| crystal | symmetry | system | method | remark | result |
|---|---|---|---|---|---|
| rhombohedral AuLaSi2 | R-3m | - | HSE06 | - | DOS within ~0.2 eV of EF 0.136 states/eV per atom |
| half-Heusler AsIrTi | F-43m | at 2 GPa | vdW-DF-cx | - | calculated minimum direct band gap 0.918 eV |
| InGaAsSb | P3m1 | - | r²SCAN | - | DOS within ~0.2 eV of EF 0.074 states/eV per atom |
| monoclinic Ag2In | C2/c | - | r²SCAN | - | avg. distance from Ag to its 12 NNs 2.988 Å |
| In3Ga2As2Bi3 | R3m | - | GAM | without LO-TO splitting | highest optical phonon frequency at Γ 196 cm^-1 |
| CsLi2F3 | I4/mmm | - | r²SCAN | without LO-TO splitting | highest optical phonon frequency at Γ 436 cm^-1 |
| PtNi4 | I4/m | - | PBEsol+SOC | - | calculated VBM–CBM gap 0.00 eV |
| hexagonal Hf3N4Nb | P-6m2 | - | HSE06 | - | calculated VBM–CBM gap 0.00 eV |
| hexagonal Ge2Y | P6/mmm | - | PET-OMat-S (machine-learned potential) | without LO-TO splitting | highest optical phonon frequency at Γ 178 cm^-1 |
| rhombohedral CoO12Sc6 | R-3 | - | PBEsol | - | DOS within ~0.4 eV of EF 0.499 states/eV per atom; electron spin polarization in an energy window around EF -49.90 %; max. atomic spin moment ms 1.541 μB |
| TiTe2 | R-3m | - | rVV10 | - | DOS within ~0.2 eV of EF 0.521 states/eV per atom; average Fermi velocity 3.742 10⁵ m/s |
| tetragonal IrNi2RuSi2 | P4mm | - | r²SCAN | - | electron spin polarization in an energy window around EF -36.15 %; max. atomic spin moment ms 1.037 μB |